Computed values

| formula | case | method | computed lowest direct bandgap [eV] |
|---|---|---|---|
| CdI2-type hafnium disulfide | +1.5% uniaxial deformation along [11-20], cell otherwise fixed | r2SCAN+D3(BJ) | 2.184 |